DFT results

Be on Ga's site next to a vacancy of As in zinc-blende GaAs (F-43m) (charge -1, spin 1/2, about Cs symmetry, nucleus: Ga with 4 As at 2.45 to 2.46 Å, 4.13 Å from the atom with the most spin, mean of 2 alike) was studied in HSE06 (remark: this charge is never the stable one; the isotropic part lacks core polarization), where its isotropic ⁶⁹Ga hyperfine coupling a equals 150 MHz and its axial ⁶⁹Ga hyperfine coupling b (A∥ = a + 2b) equals 6.06 MHz.
A Pb-on-Ga substitution (Pb_Ga) in wurtzite GaN (P63mc, hexagonal) (charge 0, spin 1/2, about C3v symmetry, nucleus: Ga with 4 N at 1.93 to 1.95 Å, 6.78 Å from the atom with the most spin, mean of 6 alike) was studied in r²SCAN on HSE06 geometries (remark: the isotropic part lacks core polarization; in a test radical the isotropic part was over 25% off the all-electron value), where its isotropic ⁶⁹Ga hyperfine coupling a equals 9.99 MHz and its axial ⁶⁹Ga hyperfine coupling b (A∥ = a + 2b) equals 0.42 MHz.
Within DD-PBE0 on HSE06 geometries, Te on O's site in beta-Ga2O3 (C2/m) (charge +1, spin 1/2, on the O site with 3 Ga at a mean 1.91 Å, about Cs symmetry, nucleus: Ga with 6 O at 1.94 to 2.10 Å, 4.37 Å from the atom with the most spin, mean of 2 alike) (remark: this charge is never the stable one; the isotropic part lacks core polarization) is found to have an isotropic ⁶⁹Ga hyperfine coupling a of 17.6 MHz and an axial ⁶⁹Ga hyperfine coupling b (A∥ = a + 2b) of 2.47 MHz.